DFT results

formula & symmetry & system & method & remark & result \\
\hline
IrZn & P-6m2 & - & DFT (PBEsol) & - & formation enthalpy -0.17 eV atom⁻¹ \\
Tl3VO4 & I-42m & - & r2SCAN meta-GGA & - & net magnetic moment μ 0.00 μB/atom \\
monoclinic Gd$_2$W$_4$O$_{15}$ & P2$_1$/c & - & r2SCAN+rVV10 & - & ρ 6.40 g/cm3; E$_{hull}$ (compound itself excluded from the hull) 47 meV/atom; cohesive energy 6.76 eV atom⁻¹ \\
trigonal KBa$_2$Pt$_8$ & P3m1 & - & r2SCAN meta-GGA & - & mean atomic volume 20.1 Å^3/atom \\
monoclinic Sr$_2$ZrSnO$_6$ & P2$_1$/c & Cu in an interstitial position & r2SCAN, against HSE06's band edges & - & donor transition level below the conduction band minimum 1.19 eV; acceptor ionization energy ΔE$_A$ from the valence band edge 4.74 eV; deepest defect energy level (above the VBM or below the CBM, whichever is closer) 2.34 eV \\
tetragonal Zr$_2$As(001) surface & P4/nmm & - & r2SCAN+rVV10 & - & surface energy per unit area 1.95 J/m2 \\
orthorhombic Mo$_2$CS$_2$ & Cmcm & - & r2SCAN meta-GGA & - & net magnetic moment μ 0.00 μB/atom \\
monoclinic RbAlTe$_2$ & C2/c & - & HSE06 hybrid DFT & - & theoretical direct band gap 2.86 eV; theoretical band gap with SOC 2.81 eV \\
cubic perovskite SrSnO$_3$ & - & - & r2SCAN meta-GGA & - & net magnetic moment μ 0.00 μB/atom \\
Co2IrPt & Pmma & - & r2SCAN meta-GGA & - & mean atomic volume 13.0 Å^3/atom \\
tetragonal SnGeO$_4$ & I4$_1$md & - & HSE06 hybrid DFT & - & theoretical direct band gap 3.06 eV; theoretical band gap with SOC 3.06 eV \\
orthorhombic TiNiRh$_2$ & Cmcm & - & r2SCAN meta-GGA & - & theoretical electronic band gap 0.00 eV \\
monoclinic Ca$_2$TiGeO$_6$ & P2$_1$/c & - & HSE06 hybrid DFT & - & theoretical direct band gap 4.87 eV; theoretical band gap with SOC 4.82 eV \\
triclinic Ca$_7$Mn$_8$BTe$_8$O$_{48}$ & P1 & - & r2SCAN+U & the magnetic order is undecided & largest atomic magnetic moment 3.29 Bohr magnetons; net magnetization 0.01 T; energy gain of the FM state over the most stable alternative spin configuration -1 meV per magnetic atom \\
tetragonal Ag$_5$Ga$_6$O$_{12}$ & I$\bar{4}$ & neutral O monovacancy, O-rich & r2SCAN meta-GGA & - & ΔE$_f$ 1.91 eV \\
monoclinic Ga$_2$SiO$_5$ & C2/m & - & HSE06 hybrid DFT & - & formation enthalpy -2.25 eV atom⁻¹ \\